PBE+U predicts that the (100) surface of TiVO4 (space group Pmn21) (3.7 Å film) has a largest on-site spin moment of 0.845 μB.